| formula | symmetry | theory | computed Eg [eV] |
|---|---|---|---|
| SrCu2O3 | P2/m | HSE06 | 0.00 |